DFT results

KTlMgBr4 (P21/m)
functional: r2SCAN+rVV10
first-neighbor distance r(Mg–Br): 2.47 angstrom
first-neighbor distance r(K–Br): 3.27 angstrom
first-neighbor distance r(Tl–Br): 3.31 angstrom

Y2Ru2Zn2C (No. 12)
functional: r²SCAN
first-neighbor distance r(Ru–C): 1.87 angstrom
Zn–Zn nearest-neighbor distance: 2.52 angstrom
first-neighbor distance r(Y–C): 2.59 angstrom

SrAg2IrBr8 (P2/m)
functional: r2SCAN+rVV10
first-neighbor distance r(Ir–Br): 2.46 angstrom
first-neighbor distance r(Ag–Br): 2.75 angstrom
first-neighbor distance r(Sr–Br): 3.03 angstrom

C24H34N2O2Si2 (No. 2)
functional: r2SCAN+rVV10
first-neighbor distance r(H–C): 1.09 angstrom
first-neighbor distance r(N–C): 1.34 angstrom
C–C nearest-neighbor distance: 1.39 angstrom
first-neighbor distance r(C–O): 1.42 angstrom
first-neighbor distance r(Si–O): 1.68 angstrom

NiIrTe6 (R-3)
functional: r²SCAN
first-neighbor distance r(Ni–Te): 2.60 angstrom
first-neighbor distance r(Ir–Te): 2.65 angstrom

HfZrO (No. 14)
functional: r²SCAN
first-neighbor distance r(Hf–O): 2.25 angstrom
first-neighbor distance r(Zr–O): 2.30 angstrom

C5H10Cl3MoO2 (No. 2)
functional: r2SCAN+rVV10
first-neighbor distance r(H–C): 1.09 angstrom
first-neighbor distance r(C–O): 1.25 angstrom
first-neighbor distance r(Mo–O): 1.65 angstrom
first-neighbor distance r(Mo–Cl): 2.33 angstrom

Rb2HgNp3O12 (No. 12)
functional: r²SCAN
first-neighbor distance r(Np–O): 1.80 angstrom
first-neighbor distance r(Hg–O): 2.01 angstrom
first-neighbor distance r(Rb–O): 2.99 angstrom

Rb3Np3ZrSe8 (No. 166)
functional: r2SCAN+rVV10
first-neighbor distance r(Zr–Se): 2.74 angstrom
first-neighbor distance r(Np–Se): 2.92 angstrom
first-neighbor distance r(Rb–Se): 3.41 angstrom

TaOBrCl2 (No. 12)
functional: r2SCAN+rVV10
first-neighbor distance r(Ta–O): 1.91 angstrom
first-neighbor distance r(Ta–Cl): 2.28 angstrom
first-neighbor distance r(Ta–Br): 2.42 angstrom

Pd5Cu2In (No. 139)
functional: r²SCAN
first-neighbor distance r(Pd–Cu): 2.70 angstrom
first-neighbor distance r(Pd–In): 2.70 angstrom
Pd–Pd nearest-neighbor distance: 2.70 angstrom

AgSb (No. 2)
functional: r²SCAN
Ag–Ag nearest-neighbor distance: 2.80 angstrom
first-neighbor distance r(Ag–Sb): 2.85 angstrom

KUO3Br (No. 63)
functional: r²SCAN
first-neighbor distance r(U–O): 1.82 angstrom
first-neighbor distance r(K–O): 2.77 angstrom
first-neighbor distance r(O–Br): 3.10 angstrom

Na2CaCuBr5 (Cmc21)
functional: r2SCAN+rVV10
first-neighbor distance r(Cu–Br): 2.40 angstrom
first-neighbor distance r(Ca–Br): 2.86 angstrom
first-neighbor distance r(Na–Br): 2.98 angstrom

Ti12In3Sn (Pmmm)
functional: r²SCAN
Ti–Ti nearest-neighbor distance: 2.63 angstrom
first-neighbor distance r(Ti–In): 2.95 angstrom
first-neighbor distance r(Ti–Sn): 2.95 angstrom

AgCu3Mn4O12 (No. 204)
functional: r2SCAN+U
first-neighbor distance r(Cu–O): 1.89 angstrom
first-neighbor distance r(Mn–O): 1.92 angstrom
first-neighbor distance r(Ag–O): 2.60 angstrom

EuTi(BO3)2 (No. 148)
functional: r²SCAN
first-neighbor distance r(B–O): 1.37 angstrom
first-neighbor distance r(Ti–O): 1.98 angstrom
first-neighbor distance r(Eu–O): 2.50 angstrom

Na3Hg2 (No. 136)
functional: r²SCAN
Hg–Hg nearest-neighbor distance: 2.98 angstrom
first-neighbor distance r(Na–Hg): 3.07 angstrom
Na–Na nearest-neighbor distance: 3.13 angstrom

SrPt2As2 (P21/c)
functional: r²SCAN
first-neighbor distance r(Pt–As): 2.49 angstrom
first-neighbor distance r(Sr–Pt): 3.17 angstrom

Tl2WBr8 (No. 12)
functional: r2SCAN+rVV10
first-neighbor distance r(W–Br): 2.45 angstrom
first-neighbor distance r(Tl–Br): 2.96 angstrom

TaRhIrAl (No. 119)
functional: r²SCAN
first-neighbor distance r(Rh–Al): 2.72 angstrom
first-neighbor distance r(Ta–Ir): 2.72 angstrom
first-neighbor distance r(Ta–Rh): 2.72 angstrom

Sr3Ir2Ga3 (Cmcm)
functional: r²SCAN
first-neighbor distance r(Ir–Ga): 2.51 angstrom
first-neighbor distance r(Sr–Ga): 3.13 angstrom
first-neighbor distance r(Sr–Ir): 3.25 angstrom

YRuGeH (No. 129)
functional: r²SCAN
first-neighbor distance r(Y–H): 2.35 angstrom
first-neighbor distance r(Ru–Ge): 2.44 angstrom

CuMg14CoO16 (No. 47)
functional: r2SCAN+U
first-neighbor distance r(Cu–O): 2.03 angstrom
first-neighbor distance r(Mg–O): 2.03 angstrom
first-neighbor distance r(Co–O): 2.10 angstrom

ScMoMn4 (No. 216)
functional: r²SCAN
Mn–Mn nearest-neighbor distance: 2.51 angstrom
first-neighbor distance r(Mo–Mn): 2.95 angstrom
first-neighbor distance r(Sc–Mn): 2.95 angstrom

Li3LuI6 (No. 5)
functional: r2SCAN+rVV10
first-neighbor distance r(Li–I): 2.91 angstrom
first-neighbor distance r(Lu–I): 2.97 angstrom

FrNiNbO2F4 (No. 5)
functional: r2SCAN+U
first-neighbor distance r(Nb–O): 1.78 angstrom
first-neighbor distance r(Ni–F): 1.99 angstrom
first-neighbor distance r(Ni–O): 1.99 angstrom
first-neighbor distance r(Nb–F): 2.00 angstrom
first-neighbor distance r(Fr–F): 3.14 angstrom

Y2CuZn (No. 225)
functional: r²SCAN
first-neighbor distance r(Y–Cu): 3.04 angstrom
first-neighbor distance r(Y–Zn): 3.04 angstrom

MnFe(BO3)2 (No. 2)
functional: r2SCAN+U
first-neighbor distance r(B–O): 1.36 angstrom
first-neighbor distance r(Mn–O): 1.95 angstrom
first-neighbor distance r(Fe–O): 1.97 angstrom

RhI2Br (No. 12)
functional: r2SCAN+rVV10
first-neighbor distance r(Rh–Br): 2.53 angstrom
first-neighbor distance r(Rh–I): 2.64 angstrom

BaLa2Mn6Si6 (No. 139)
functional: r²SCAN
Si–Si nearest-neighbor distance: 2.46 angstrom
first-neighbor distance r(Mn–Si): 2.49 angstrom
first-neighbor distance r(La–Si): 3.22 angstrom
first-neighbor distance r(Ba–Si): 3.42 angstrom

ordered K2Se0.5S0.5 (No. 166)
functional: r2SCAN+rVV10
first-neighbor distance r(K–S): 3.18 angstrom
first-neighbor distance r(K–Se): 3.27 angstrom